Calculated properties

cyclo[CCHCH(O)CHCHCH]* → cyclo[CCCH(O)CHCHCH]* + H* on Ru(10-15) was studied in harmonic transition-state theory on optB88-vdW//rev-vdW-DF2 (remark: the same calculation in rev-vdW-DF2 missed its lab check on barriers), where its base-10 logarithm of the forward reaction rate constant in s⁻¹ at 200 °C equals 10.6, its base-10 logarithm of the forward reaction rate constant in s⁻¹ at 300 °C equals 11.1, its base-10 logarithm of the forward reaction rate constant in s⁻¹ at 400 °C equals 11.4 and its log10 of the backward rate constant in site⁻¹ s⁻¹ at 300 °C and unit coverages equals 6.6. the reaction Cu(hfac)2* → Cu(hfac)* + hfac* on Al-terminated θ-CuAl2(001) precovered with 1.1 hfac per nm² (1.83 nm² cell, hfac: hexafluoroacetylacetonate) was studied in harmonic transition-state theory on rev-vdW-DF2 (remark: this method missed its lab check on clean surfaces' barriers; the surface itself rearranges; the layer rearranges into a higher form than its reference, and a lower one may exist; only an estimate, as no saddle converged; may be too fast, as any rise to the separated fragments isn't counted), where its base-10 logarithm of the forward reaction rate constant in s⁻¹ at 200 °C equals 11.8, its base-10 logarithm of the forward reaction rate constant in s⁻¹ at 300 °C equals 11.9 and its base-10 logarithm of the forward reaction rate constant in s⁻¹ at 400 °C equals 11.9.